DFT results

formula; system; functional; length of the shortest adsorbate-to-surface N-Rh bond [angstrom]
EtNH2 adsorbed on bare Rh(111); coverage 1.01 per nm², intact; rev-vdW-DF2; 2.15